DFT results

Within r²SCAN, Ge on Cu's site at the extrinsic stacking fault on (111) in Cu [No. 225] (remark: this method missed its lab check) is found to have a change in fault energy per 1% of sites, estimated for a dilute random solid solution of -10.0 mJ/m². NO on the Al/Ir-terminated (110) surface of IrAl was studied in r2SCAN+rVV10//rev-vdW-DF2 (remark: the same calculation in rev-vdW-DF2 missed its lab check on binding energies), where its Gibbs free energy change on adsorption (harmonic) at 200 °C and 10 Pa equals -0.83 eV, its Gibbs free energy change on adsorption (harmonic) at 300 °C and 10 Pa equals -0.59 eV and its Gibbs free energy change on adsorption (harmonic) at 400 °C and 10 Pa equals -0.35 eV. An O atom (neighbours Ga at 1.77 Å (which has 4 O), Ga at 1.94 Å (3 O), Ga at 1.95 Å (6 O); 3.23 Å from the defect) at an O vacancy (charge 0; the missing O was bonded to 3 Ga; nearest metals Ga at 1.7 Å, Ga at 1.9 Å, Ga at 3.1 Å, Ga at 3.2 Å and Ga at 3.7 Å) in a-Ga$_{2}$O$_{3}$ (1 eV broadening, energy scale calibrated to ZnO's measured peak) was studied in r2SCAN with half a core hole (remark: not checked against measurements; a learned potential made the glass; includes a lasting rearrangement of the glass), where its oxygen K-edge photoabsorption cross section at peak 1 of 3 equals 0.75 Mb, its O K-edge XAS intensity at the top of peak 2 of 3 (as a cross section) equals 1.27 Mb and its absolute height of the 3rd of 3 oxygen K-edge absorption peaks equals 0.51 Mb. Within HSE06 (partly with r2SCAN force constants) + T-matrix and Boltzmann transport, Fe at the Al position in wurtzite AlN [No. 186] (neutral, 5 unpaired electrons, 1e20 defects/cm³, averaged over directions) (remark: the same calculation in r2SCAN missed its lab check; leaves out scattering by the defect's spin or reorientation) is found to have a phonon thermal conductivity at 200 K of 322 W m-1 K-1, a phonon thermal conductivity at 400 K of 147 W m-1 K-1 and a phonon thermal conductivity at 600 K of 98.1 W m-1 K-1. Within HSE06 on r2SCAN geometries, a Ga atom (bonded to 4 O; 2.64 Å from the defect) at an O vacancy holding one H (charge +1; as H on metal; the missing O was bonded to 1 Ga and 2 Zn; nearest metals Zn at 1.7 Å, Zn at 1.8 Å, Ga at 2.6 Å, Zn at 3.1 Å and Ga at 3.2 Å) in amorphous In-Ga-Zn oxide (In:Ga:Zn = 1:1:2) (remark: such values missed their lab check; a learned potential made the glass) is found to have a C_Q (e²qQ/h) of ⁷¹Ga of 22.9 MHz. Interstitial Cl in PtSi [Pnma] was studied in LAK + defect scattering theory (remark: not checked against measurements; the crystal distorts easily, so it may depend on the cell; a host atom left its site as it relaxed), where its Tr(Δρ$_{0}$)/(3c) (c → 0) equals 48.5 μΩ cm per at.%. Within HSE06, B on C's site next to O on C's site in 4H-SiC [P63mc] (4H polytype, charge 0, spin 1/2, on the hexagonal site of C and the quasi-cubic site of C, about Cs symmetry, nucleus: Si with 4 C at 1.86 to 1.89 Å, 2.9 Å from the atom with the most spin, mean of 2 alike) (remark: the isotropic part lacks core polarization) is found to have a ²⁹Si principal hyperfine coupling constant (smallest in magnitude) of -38.7 MHz, a ²⁹Si principal hyperfine coupling constant (intermediate in magnitude) of -39.7 MHz and a largest-magnitude principal value of the ²⁹Si hyperfine tensor of -45.1 MHz. Within ωB97X-D3(BJ), gaseous CFBr (name: bromofluoromethylene) is found to have a harmonic vibrational frequency of mode 1 of 3 (ascending order) of 364 cm-1, a harmonic vibrational frequency of mode 2 of 3 (ascending order) of 685 cm-1 and a harmonic vibrational frequency of mode 3 of 3 (ascending order) of 1216 cm-1.